DFT results

Formula, Symmetry, Theory, Result
Na₂Zr₄(AsO₄)₃(PO₄)₃, R32, DFT-r2SCAN, average QTAIM atomic volume of Na 10.0 Å3; average QTAIM atomic volume of Zr 10.0 Å3; average QTAIM atomic volume of As 7.8 Å3; average QTAIM atomic volume of P 2.8 Å3; average QTAIM atomic volume of O 17.7 Å3
Sc₂PdZn₆, C2/m, DFT-r2SCAN, average QTAIM atomic volume of Sc 12.2 Å3; average QTAIM atomic volume of Pd 22.1 Å3; average QTAIM atomic volume of Zn 16.5 Å3
Rb₄Cu₃HgF₁₂, Im-3m, r2SCAN+U, average QTAIM atomic volume of Rb 22.6 Å3; average QTAIM atomic volume of Cu 8.7 Å3; average QTAIM atomic volume of Hg 16.7 Å3; average QTAIM atomic volume of F 13.5 Å3
MoNi₁₂Al₃, P4/mmm, DFT-r2SCAN, average QTAIM atomic volume of Mo 12.5 Å3; average QTAIM atomic volume of Ni 12.5 Å3; average QTAIM atomic volume of Al 5.1 Å3
BaTi2P2O, P4/mmm, DFT-r2SCAN, average QTAIM atomic volume of Ba 26.4 Å3; average QTAIM atomic volume of Ti 9.5 Å3; average QTAIM atomic volume of P 28.5 Å3; average QTAIM atomic volume of O 11.9 Å3
MgSb₂Te₄, C2/m, r2SCAN+rVV10, average QTAIM atomic volume of Mg 7.0 Å3; average QTAIM atomic volume of Sb 25.1 Å3; average QTAIM atomic volume of Te 41.4 Å3
Cm(OH)₂Br, P2₁/m, DFT-r2SCAN, average Bader volume of Cm 17.3 Å3; average QTAIM atomic volume of O 13.3 Å3; average QTAIM atomic volume of H 2.4 Å3; average QTAIM atomic volume of Br 31.3 Å3
C₃₂H₃₀Mn₂N₂O₁₀, P-1, r2SCAN+rVV10, average QTAIM atomic volume of N 13.3 Å3; average QTAIM atomic volume of H 5.7 Å3; average QTAIM atomic volume of Mn 10.4 Å3; average QTAIM atomic volume of C 9.7 Å3; average QTAIM atomic volume of O 16.4 Å3
TiFeRhAl, F-43m, DFT-r2SCAN, average QTAIM atomic volume of Ti 8.9 Å3; average QTAIM atomic volume of Fe 15.3 Å3; average QTAIM atomic volume of Rh 21.9 Å3; average QTAIM atomic volume of Al 5.9 Å3
Pb₂CoTeO₆, R-3, r2SCAN+U, average QTAIM atomic volume of Pb 19.2 Å3; average QTAIM atomic volume of Co 9.0 Å3; average QTAIM atomic volume of Te 8.3 Å3; average QTAIM atomic volume of O 12.3 Å3
C3H15Cl3MnNO3P, P21, r2SCAN+rVV10, average QTAIM atomic volume of N 12.4 Å3; average QTAIM atomic volume of H 4.2 Å3; average QTAIM atomic volume of Mn 10.7 Å3; average QTAIM atomic volume of C 12.1 Å3; average QTAIM atomic volume of P 4.9 Å3; average QTAIM atomic volume of O 17.2 Å3
Tl₃Zn₂VF₉, P-3m1, r2SCAN+U, average QTAIM atomic volume of Tl 24.2 Å3; average QTAIM atomic volume of Zn 8.5 Å3; average QTAIM atomic volume of V 10.1 Å3; average QTAIM atomic volume of F 12.6 Å3